Simulation summary

Task: estimate the HSE06 result for a pair made of a Si-on-Al substitution and a C-on-N substitution (Si_Al–C_N) in wurtzite AlN.
Answer: binding energy (positive = bound) for Fermi level in the middle of the gap 1.24 eV, binding energy (positive = bound) for Fermi level at the conduction band minimum 1.12 eV and binding energy (positive = bound) for neutral pair from neutral constituents 5.16 eV

Q: What does HSE06 give for a pair made of As on the Ga site and As on the Ga site (As_Ga–As_Ga) in zinc-blende GaAs [F-43m, No. 216] (remark: the host may rearrange around As_Ga–As_Ga(0))?
A: The binding energy (positive = bound) for Fermi level at the conduction band minimum is 0.36 eV and the binding energy (positive = bound) for neutral pair from neutral constituents is 0.36 eV.

Q: What does r2SCAN give for a pair made of a H interstitial and a Ge-on-Si substitution (H_i–Ge_Si) in β-Si3N4 (remark: some electrons of Ge_Si–H_i(-3) may be the host's own)?
A: The binding energy (positive = bound) for (Ge_Si-H_i)^{-3} from Ge_Si^{-2} + H_i^{-1} is -0.79 eV.

Q: What does PBE0 give for a pair made of a Hf-on-Zr substitution and a Hf-on-Zr substitution (Hf_Zr–Hf_Zr) in monoclinic ZrO2?
A: The binding energy (positive = bound) for (Hf_Zr-Hf_Zr)^{0} from Hf_Zr^{0} + Hf_Zr^{0} is 0.00 eV.

Q: What does HSE06 give for a pair made of a Ga-on-Si substitution and a Ga-on-Si substitution (Ga_Si–Ga_Si) in alpha-quartz SiO2 [P3_221, No. 154] (remark: the host may rearrange around Ga_Si–Ga_Si(+1))?
A: The binding energy (positive = bound) for Fermi level at the valence band maximum is 0.81 eV.

Q: What does r2SCAN give for P on Te's site next to a vacancy of Te in ZnTe [F-43m] (remark: the host may rearrange around P_Te–v_Te(-1); P_Te–v_Te can rearrange into a lower defect; v_Te can rearrange into a lower defect)?
A: The binding energy (positive = bound) for (P_Te-V_Te)^{-1} from P_Te^{-1} + V_Te^{0} is 0.22 eV.

Task: estimate the HSE06 result for a pair made of an Al-on-Hf substitution and an Al-on-Hf substitution (Al_Hf–Al_Hf) in baddeleyite-type HfO2 (remark: the host may rearrange around Al_Hf–Al_Hf(+2); a lower state of Al_Hf–Al_Hf(+2) may be missing; the host may rearrange around Al_Hf(+1)).
Answer: binding energy (positive = bound) for Fermi level at the host's own trapped hole's level 2.14 eV

Task: estimate the HSE06 result for a pair made of a Ge-on-Ga substitution and a C-on-O substitution (Ge_Ga–C_O) in monoclinic Ga2O3.
Answer: binding energy (positive = bound) for (C_O-Ge_Ga)^{+1} from C_O^{0} + Ge_Ga^{+1} 0.52 eV, binding energy (positive = bound) for (C_O-Ge_Ga)^{0} from C_O^{-1} + Ge_Ga^{+1} 1.15 eV and binding energy (positive = bound) for (C_O-Ge_Ga)^{-1} from C_O^{-2} + Ge_Ga^{+1} 1.70 eV